Calculated properties

| crystal | symmetry | case | theory | remark | result |
|---|---|---|---|---|---|
| In-Ga-O in the amorphous phase (In:Ga at. ratio 1:1) | - | In atom (bonded to 5 O; 3.90 Å from the defect) at an O vacancy with one H 2.6 Å away (charge -1; as H on metal; the missing O was bonded to 2 In and 1 Ga; the metals nearest to the vacant site are Ga at 1.6 Å, In at 1.9 Å, In at 2.0 Å, Ga at 3.6 Å and In at 3.7 Å) | DFT (r2SCAN) | not checked against measurements; a learned potential made the glass; metals trap two of the electrons, and in HSE06 such forms are almost never as stable as charge +1; without the cell's charged background, about 0.2 eV higher per unit of positive charge; with the core hole its sign may differ | initial-state In 1s binding-energy shift (relative to its element's mean in the defect-free film) 0.11 eV; initial-state In 1s binding-energy shift (relative to the same atom without the defect) -0.05 eV |
| SiC | F-43m, No. 216 | Mo_Si at the C core of the 90° Shockley partial dislocation, Burgers vector 1/6⟨112⟩, line along ⟨110⟩, glide plane (111), core structure: glide set, with the double-period reconstruction, one defect per 12.3 Å of line | HSE06 on r2SCAN geometries | the same calculation in r2SCAN missed its lab check in Si | binding energy to the dislocation (positive if they attract, Fermi level at mid-gap, charge 0 at the core and +1 in the bulk) 1.30 eV; binding energy to the dislocation (positive if they attract, charge +1) 1.13 eV; binding energy to the dislocation (positive if they attract, charge 0) 1.45 eV |
| CHC* on O-precovered Rh(211), 19.7 O nm⁻² | - | 1.07 nm² cell | rev-vdW-DF2 | the surface itself rearranges; the layer rearranges into a higher form than its reference, and a lower one may exist; an adsorbed state may be short-lived; may include a further rebuilding of the surface | shortest bond from adsorbate C to surface Rh 1.94 Å; C-C bond length within the adsorbate 1.42 Å; C-H bond length within the adsorbate 1.10 Å |
| clean AlN(10-10) | - | C atom (in C2H5; bonded to 3 H and C) of reacted AlEt3 (split into C4H10Al (on Al and N) and C2H5 (on Al)), coverage 1.08 per nm² | HSE06 ΔSCF on r2SCAN+rVV10 geometries | its lab check passed, but had no case like this; other products may be lower | core-level C 1s binding energy (from the vacuum level of the adsorbate-free surface, calibrated to one measured line) 289.63 eV |
| a-In–Ga–Zn–O with cation ratio In:Ga:Zn = 1:2:1 | - | O atom (bonded to 1 In and 2 Ga; 2.73 Å from the defect) at interstitial H (charge -1; as a hydroxyl; nearest metals Ga at 2.4 Å, Zn at 2.6 Å, In at 3.0 Å, Ga at 3.1 Å and Ga at 3.5 Å) | HSE06 on r2SCAN geometries | such values missed their lab check; a learned potential made the glass; it may ionize in a larger cell; metals trap two of the electrons, and in HSE06 such forms are almost never as stable as charge +1 | quadrupole coupling C_Q of ¹⁷O 5.83 MHz |
| the reaction Sc(MeCp)2* + H* → Sc(MeCp)* + MeCpH* on Sc/Si-terminated ScSi(010) (axes c < a < b) | - | MeCpH: 1-methylcyclopentadiene | rev-vdW-DF2 | this method missed its lab check; the saddle is only one stage's, and another may be higher; DFT didn't follow the whole path | activation barrier from the separately adsorbed reactants 2.32 eV |
| amorphous SiO₂ surface with 4.1 OH groups per square nanometer | - | reaction O-H* + O-GeMe3* → (O)2GeMe2* + CH4 (later ligand exchange; following O-H* + GeMe4 → O-GeMe3* + CH4; the grafted Ge is bonded to one O of the surface), 1.45 nm² cell | HSE06-D3(BJ)//r2SCAN+rVV10 with a ωB97M-V cluster correction | r2SCAN+rVV10 missed its lab check on barriers; one patch of a glass that a learned potential made | activation barrier 2.30 eV; reverse barrier (from the adsorbed products) 2.60 eV |
| Si | - | Crᵢ–Au_Si center, charge 0, spin 3/2, about C3v symmetry, nucleus: Si with 4 Si at 2.32 to 2.35 Å, 4.83 Å from the atom with the most spin, mean of 3 alike | DD-PBE0 on HSE06 geometries | may be spin-contaminated; sensitive to the k-mesh; the isotropic part lacks core polarization | isotropic ²⁹Si hyperfine coupling a -9.36 MHz; axial ²⁹Si hyperfine coupling b (A∥ = a + 2b) -0.33 MHz |
| In-Ga-O in the amorphous phase (In:Ga at. ratio 1:2) | - | Ga atom (bonded to 5 O; to 4 O without the defect; 3.46 Å from the defect) at interstitial H (charge +1; as a hydroxyl; nearest metals Ga at 2.3 Å, Ga at 2.7 Å, In at 2.7 Å, Ga at 2.8 Å and Ga at 2.9 Å) | HSE06 on r2SCAN geometries | such values missed their lab check; a learned potential made the glass; includes a lasting rearrangement of the glass | quadrupole coupling C_Q of ⁷¹Ga -12.1 MHz |
| gaseous ScH(NEtMe)2 | - | name: bis(ethylmethylamido)hydridoscandium | binary-encounter-Bethe (BEB) theory on G0W0 levels//ωB97X-D3(BJ) | not checked against measurements | peak total electron-impact ionization cross section 28.1 Å²; electron energy at the peak of the ionization cross section 72 eV |
| decomposition of surface-bound Ni(CH₂CHCH) to Ni* and CH₂CHCH* on Al-terminated NiAl (100) | - | - | harmonic transition-state theory on r2SCAN+rVV10//rev-vdW-DF2 | the same calculation in rev-vdW-DF2 missed its lab check on barriers | log10 of the forward rate constant in s⁻¹ (200 °C) 6.3; log10 of the forward rate constant in s⁻¹ (300 °C) 7.5; log10 of the forward rate constant in s⁻¹ (400 °C) 8.3; log10 of the backward rate constant in s⁻¹ (300 °C, per site at unit coverages) 10.2 |
| chlorinated m-HfO₂(-111) with 2.3 singly coordinated and 6.9 bridging Cl per nm² | - | one impact of a neutral 15 eV Ar atom, incident along the normal, aimed at a point 0.1 Å from the middle of the widest gap between the top atoms, on a line that passes 0.14 Å from O 0.6 Å below the top and 1.89 Å from Hf 0.1 Å below the top, slab at 0 K, depths below the host's highest atom, negative above it | r2SCAN molecular dynamics | the total energy wasn't well conserved; one trajectory, not a mean | kinetic energy of the projectile (at 53.7 fs) 2.46 eV; kinetic energy of the projectile (at 58.9 fs) 0.81 eV; kinetic energy of the projectile (at 132.3 fs) 0.39 eV; kinetic energy of the projectile (at 195.3 fs) 1.30 eV; kinetic energy of the projectile (at 219.3 fs) 1.46 eV; kinetic energy of the projectile (at 267.3 fs) 1.70 eV |
| monoclinic (P21/c) ZrO₂ with Y on 6.25% of cation sites and Cl on 3.12% of anion sites | - | stress-free, one quasi-random Zr30Y2O62Cl2 cell | hybrid DFT (HSE06) | not checked against measurements | shortest edge of the pseudocubic cell 5.182 Å; middle edge of the pseudocubic cell 5.275 Å; longest edge of the pseudocubic cell 5.305 Å |
| the product complex of the gas-phase ligand exchange RhF6 + BCl3 → RhClF5 + BCl2F | - | quartet | PW6B95-D3(BJ)//ωB97X-D3(BJ) | not checked against measurements | enthalpy at 298 K relative to the separated reactants -235.6 kJ/mol |
| a-In–Ga–Zn–O with cation ratio In:Ga:Zn = 2:1:2 | - | In atom (bonded to 5 O; 3.38 Å from the defect) at an O vacancy holding one H (charge -1; as H on metal; the missing O was bonded to 2 In and 1 Ga; nearest metals Ga at 1.6 Å, In at 1.6 Å, In at 2.8 Å, Ga at 3.2 Å and Zn at 3.5 Å) | HSE06 on r2SCAN geometries | such values missed their lab check, which had only other elements; a learned potential made the glass; it may ionize in a larger cell; metals trap two of the electrons, and in HSE06 such forms are almost never as stable as charge +1 | quadrupole coupling C_Q of ¹¹⁵In -275 MHz |
| SiO₂-on-Si₃N₄ structure | - | N atom (bonded to 1 H at 1.01 Å, 1 P at 1.70 Å and 1 Si at 1.73 Å; bonded to the added P; 0.5 Å into the amorphous Si3N4 from the interface) at a Si dangling bond (backed by three N) with P in place of the Si (charge 0; 2.1 Å into the amorphous Si3N4 from the interface) in a stack | HSE06 ΔSCF | atoms' shifts narrowly missed their lab check; one small model of the interface | core-level N 1s binding-energy shift (relative to the mean line inside the amorphous Si3N4 without the defect) 1.09 eV |
| dicobalt hexacarbonyl tert-butylacetylene adsorbed on fluorinated bixbyite Y2O3(111), with 3.1 bridging F per nm² | - | coverage 0.52 per nm², intact | r2SCAN+rVV10 | a bond of the surface opens | largest change in Co-Co bond length on adsorption 0.017 Å |
| the gas-phase dissociation TePh2⁻ → TePh + Ph⁻ | - | - | ωB97M-V//ωB97X-D3(BJ) | not checked against measurements; the ion is at best metastable | dissociation energy at 0 K 1.47 eV |
| ZnSe | - | C_Zn center, neutral | DFT-PBEsol | from a small supercell, whose images affect the defect strongly | on-site force constant of C (in any direction) 6.4 eV/Å² |
| α-BeO | - | Li_Be center, net spin 1 μB at charge 0 and 0 μB at charge -1 | DFT (r2SCAN) | - | mass-weighted displacement ΔQ between the charge states (0/-1) 0.65 amu^½ Å; largest displacement of an atom between the charge states (0/-1) 0.15 Å |
| amorphous TiSi₂O₆ with one added Rh atom | - | charge +1, mean over cells | DD-PBE0 on r2SCAN geometries | not checked against measurements; a learned potential made the glass | barrier to migrate 10 Å from its lowest site 1.21 eV |
| HfB₂ | P6/mmm, No. 191 | one N atom captured by the B monovacancy, N next to 2 B | DFT (r2SCAN) | - | Bader charge of N -1.96 e; Bader volume of N 10.8 Å³ |
| gas-phase ion-pair formation e⁻ + VCl3(OtBu) → VCl2(OtBu)⁺ + Cl⁻ + e⁻ | - | - | PBE0-D3(BJ)//ωB97X-D3(BJ) | not checked against measurements | thermochemical threshold energy at 0 K 7.78 eV |
| free-standing ZrO₂ slab (parent phase: polar orthorhombic Pca21, orientation: (011), cation layers: 8) | - | polar axis c, with 1 × (O²⁻ added on the positive face and O²⁻ taken off on the negative face) per 38 Å² cell | one-shot HSE06 on r2SCAN+rVV10 orbitals and geometries | not checked against measurements; the bare film is only metastable; it may have no barrier to the lower form; only metastable | change in ionisation energy from the bare film (from the bulk band edge, mean of both faces) 0.31 eV |